P63/mmc Tb(0001) on Pnma Zr3N4(100) by r2SCAN+rVV10 (remark: this method failed a lab check: work of separation) -> interface separation energy 2.92 J/m²